Computed values

* Au3 B1 H4 K2 (P3): r²SCAN+rVV10 density 6.17 g/cm³, energy above competing phases 51 meV/atom, cohesive energy 3.22 eV/atom, states at Fermi level 0.11 per eV per atom
* Ba1 Sb2 Tl2 (P$\bar{6}$m2): r²SCAN+rVV10 density 7.06 g/cm³, energy above competing phases 112 meV/atom, cohesive energy 2.93 eV/atom, states at Fermi level 0.10 per eV per atom
* Hg1 Na1 (Pmma): PBEsol density 7.73 g/cm³, states at Fermi level 0.40 per eV per atom
* Al1 In1 Li2 (F$\bar{4}$3m): r2SCAN density 3.65 g/cm³, cohesive energy 2.56 eV/atom, states at Fermi level 0.134 per eV per atom